Relaxed structures from a DFT study of Ru (Fm-3m); in compression along [100]

They can include metastable forms, forms that only their symmetry keeps from distorting, and reference structures, such as a clean host or a free molecule. Many lattices were held, and may come from another functional.

The crystal (Ru), relaxed in r2SCAN with its compressive strain held at 0.8% and its other strains free:
{"group": "I4/mmm", "cell": {"a": 2.683, "c": 3.754}, "sites": [["Ru", "2a", 0, 0, 0]]}

The crystal (Ru), relaxed in r2SCAN with its compressive strain held at 2% and its other strains free:
{"group": "I4/mmm", "cell": {"a": 2.695, "c": 3.709}, "sites": [["Ru", "2a", 0, 0, 0]]}

The crystal (Ru), relaxed in r2SCAN with its compressive strain held at 4% and its other strains free:
{"group": "I4/mmm", "cell": {"a": 2.714, "c": 3.633}, "sites": [["Ru", "2a", 0, 0, 0]]}

The crystal (Ru), relaxed in r2SCAN with its compressive strain held at 6% and its other strains free:
{"group": "I4/mmm", "cell": {"a": 2.733, "c": 3.558}, "sites": [["Ru", "2a", 0, 0, 0]]}

The crystal (Ru), relaxed in r2SCAN with its compressive strain held at 8% and its other strains free:
{"group": "I4/mmm", "cell": {"a": 2.755, "c": 3.482}, "sites": [["Ru", "2a", 0, 0, 0]]}

The crystal (Ru), relaxed in r2SCAN with its compressive strain held at 10% and its other strains free:
{"group": "I4/mmm", "cell": {"a": 2.779, "c": 3.406}, "sites": [["Ru", "2a", 0, 0, 0]]}

The crystal (Ru), relaxed in r2SCAN with its compressive strain held at 12% and its other strains free:
{"group": "I4/mmm", "cell": {"a": 2.807, "c": 3.331}, "sites": [["Ru", "2a", 0, 0, 0]]}

The crystal (Ru), relaxed in r2SCAN with its compressive strain held at 16% and its other strains free:
{"group": "I4/mmm", "cell": {"a": 2.886, "c": 3.179}, "sites": [["Ru", "2a", 0, 0, 0]]}

The crystal (Ru), relaxed in r2SCAN with its compressive strain held at 15% and its other strains free:
{"group": "I4/mmm", "cell": {"a": 2.863, "c": 3.217}, "sites": [["Ru", "2a", 0, 0, 0]]}

The crystal (Ru), relaxed in r2SCAN with its compressive strain held at 14% and its other strains free:
{"group": "I4/mmm", "cell": {"a": 2.843, "c": 3.255}, "sites": [["Ru", "2a", 0, 0, 0]]}

The crystal (Ru), relaxed in r2SCAN with its compressive strain held at 15.5% and its other strains free:
{"group": "I4/mmm", "cell": {"a": 2.873, "c": 3.198}, "sites": [["Ru", "2a", 0, 0, 0]]}

The crystal (Ru), relaxed in r2SCAN with its compressive strain held at 14.54% and its other strains free:
{"group": "I4/mmm", "cell": {"a": 2.854, "c": 3.234}, "sites": [["Ru", "2a", 0, 0, 0]]}

The crystal (Ru), relaxed in PBEsol with its compressive strain held at 0.8% and its other strains free:
{"group": "I4/mmm", "cell": {"a": 2.672, "c": 3.739}, "sites": [["Ru", "2a", 0, 0, 0]]}

The crystal (Ru), relaxed in PBEsol with its compressive strain held at 2% and its other strains free:
{"group": "I4/mmm", "cell": {"a": 2.683, "c": 3.694}, "sites": [["Ru", "2a", 0, 0, 0]]}

The crystal (Ru), relaxed in PBEsol with its compressive strain held at 4% and its other strains free:
{"group": "I4/mmm", "cell": {"a": 2.702, "c": 3.618}, "sites": [["Ru", "2a", 0, 0, 0]]}

The crystal (Ru), relaxed in PBEsol with its compressive strain held at 6% and its other strains free:
{"group": "I4/mmm", "cell": {"a": 2.721, "c": 3.543}, "sites": [["Ru", "2a", 0, 0, 0]]}

The crystal (Ru), relaxed in PBEsol with its compressive strain held at 8% and its other strains free:
{"group": "I4/mmm", "cell": {"a": 2.743, "c": 3.468}, "sites": [["Ru", "2a", 0, 0, 0]]}

The crystal (Ru), relaxed in PBEsol with its compressive strain held at 10% and its other strains free:
{"group": "I4/mmm", "cell": {"a": 2.767, "c": 3.392}, "sites": [["Ru", "2a", 0, 0, 0]]}

The crystal (Ru), relaxed in PBEsol with its compressive strain held at 12% and its other strains free:
{"group": "I4/mmm", "cell": {"a": 2.796, "c": 3.317}, "sites": [["Ru", "2a", 0, 0, 0]]}

The crystal (Ru), relaxed in PBEsol with its compressive strain held at 16% and its other strains free:
{"group": "I4/mmm", "cell": {"a": 2.873, "c": 3.166}, "sites": [["Ru", "2a", 0, 0, 0]]}

The crystal (Ru), relaxed in PBEsol with its compressive strain held at 14% and its other strains free:
{"group": "I4/mmm", "cell": {"a": 2.831, "c": 3.241}, "sites": [["Ru", "2a", 0, 0, 0]]}

The crystal (Ru), relaxed in PBEsol with its compressive strain held at 15.5% and its other strains free:
{"group": "I4/mmm", "cell": {"a": 2.861, "c": 3.185}, "sites": [["Ru", "2a", 0, 0, 0]]}

The crystal (Ru), relaxed in PBEsol with its compressive strain held at 15% and its other strains free:
{"group": "I4/mmm", "cell": {"a": 2.85, "c": 3.204}, "sites": [["Ru", "2a", 0, 0, 0]]}

The crystal (Ru), relaxed in RPBE with its compressive strain held at 0.8% and its other strains free:
{"group": "I4/mmm", "cell": {"a": 2.715, "c": 3.798}, "sites": [["Ru", "2a", 0, 0, 0]]}

The crystal (Ru), relaxed in RPBE with its compressive strain held at 2% and its other strains free:
{"group": "I4/mmm", "cell": {"a": 2.726, "c": 3.752}, "sites": [["Ru", "2a", 0, 0, 0]]}

The crystal (Ru), relaxed in RPBE with its compressive strain held at 4% and its other strains free:
{"group": "I4/mmm", "cell": {"a": 2.745, "c": 3.676}, "sites": [["Ru", "2a", 0, 0, 0]]}

The crystal (Ru), relaxed in RPBE with its compressive strain held at 6% and its other strains free:
{"group": "I4/mmm", "cell": {"a": 2.764, "c": 3.599}, "sites": [["Ru", "2a", 0, 0, 0]]}

The crystal (Ru), relaxed in RPBE with its compressive strain held at 8% and its other strains free:
{"group": "I4/mmm", "cell": {"a": 2.786, "c": 3.523}, "sites": [["Ru", "2a", 0, 0, 0]]}

The crystal (Ru), relaxed in RPBE with its compressive strain held at 10% and its other strains free:
{"group": "I4/mmm", "cell": {"a": 2.811, "c": 3.446}, "sites": [["Ru", "2a", 0, 0, 0]]}

The crystal (Ru), relaxed in RPBE with its compressive strain held at 12% and its other strains free:
{"group": "I4/mmm", "cell": {"a": 2.84, "c": 3.37}, "sites": [["Ru", "2a", 0, 0, 0]]}

The crystal (Ru), relaxed in RPBE with its compressive strain held at 16% and its other strains free:
{"group": "I4/mmm", "cell": {"a": 2.919, "c": 3.216}, "sites": [["Ru", "2a", 0, 0, 0]]}

The crystal (Ru), relaxed in RPBE with its compressive strain held at 15% and its other strains free:
{"group": "I4/mmm", "cell": {"a": 2.895, "c": 3.255}, "sites": [["Ru", "2a", 0, 0, 0]]}

The crystal (Ru), relaxed in RPBE with its compressive strain held at 14% and its other strains free:
{"group": "I4/mmm", "cell": {"a": 2.876, "c": 3.293}, "sites": [["Ru", "2a", 0, 0, 0]]}

The crystal (Ru), relaxed in RPBE with its compressive strain held at 15.5% and its other strains free:
{"group": "I4/mmm", "cell": {"a": 2.906, "c": 3.235}, "sites": [["Ru", "2a", 0, 0, 0]]}

The crystal (Ru), relaxed in RPBE with its compressive strain held at 14.54% and its other strains free:
{"group": "I4/mmm", "cell": {"a": 2.886, "c": 3.272}, "sites": [["Ru", "2a", 0, 0, 0]]}
